When Ti₆Rh₂Al (space group C2/m) is calculated with r2SCAN, the g(E_F) is 0.96 per eV per atom.

When ScHf₃Ir₂ (space group Pmc2₁) is calculated with r2SCAN, the g(E_F) is 0.77 per eV per atom.

We ran r2SCAN on Sc₃CSeF (space group P2₁/m) and found that its g(E_F) is 0.48 per eV per atom.

We ran r2SCAN on Ca₃Cu₁₁ (space group Immm) and found that its g(E_F) is 0.36 per eV per atom.

When SrLa₃Zn₄ (space group P4/mmm) is calculated with r2SCAN, the g(E_F) is 0.71 per eV per atom.

We ran r2SCAN on V₅FeIr₄ (space group P4/mmm) and found that its g(E_F) is 0.88 per eV per atom.

When CrAg₂Au₈ (space group P1̄) is calculated with r2SCAN, the g(E_F) is 0.29 per eV per atom.

When SrRhSi2 (space group R-3m) is calculated with r2SCAN, the g(E_F) is 0.61 per eV per atom.

We ran r2SCAN on CrFe2Pd9 (space group P4/mmm) and found that its g(E_F) is 0.78 per eV per atom.

We ran r2SCAN+rVV10 on TaNi2TeSe (space group Pnma) and found that its g(E_F) is 0.52 per eV per atom.

We ran r2SCAN on Ba8CuGa2 (space group C2/m) and found that its g(E_F) is 0.63 per eV per atom.

We ran r2SCAN on Y₂Pd₃AuAl₄ (space group P4̄m2) and found that its g(E_F) is 0.60 per eV per atom.